r2SCAN meta-GGA gives Pt2HfIn (Fm-3m, No. 225) a net magnetic moment μ of 0.00 Bohr magnetons per atom.

r2SCAN meta-GGA predicts that Ba2BiSbAs (Imm2, No. 44) has a net magnetic moment μ of 0.00 Bohr magnetons per atom.

r2SCAN meta-GGA gives Pt2Cu2Ga (I4/mmm, No. 139) a net magnetic moment μ of 0.00 Bohr magnetons per atom.

r²SCAN+rVV10 predicts that Li2ZrP2 (P-3m1, No. 164) has a net magnetic moment μ of 0.00 Bohr magnetons per atom.

r²SCAN+rVV10 gives Sc2Ru2Rh4C (I4/mmm) a net magnetic moment μ of 0.00 Bohr magnetons per atom.

r2SCAN meta-GGA predicts that BaCuScSeS2 (Cmcm, No. 63) has a net magnetic moment μ of 0.00 Bohr magnetons per atom.

r2SCAN meta-GGA predicts that YbAgAs (P-62m, No. 189) has a net magnetic moment μ of 0.00 Bohr magnetons per atom.

r²SCAN+rVV10 predicts that Tl2ThSn2Te5 (C2/m, No. 12) has a net magnetic moment μ of 0.00 Bohr magnetons per atom.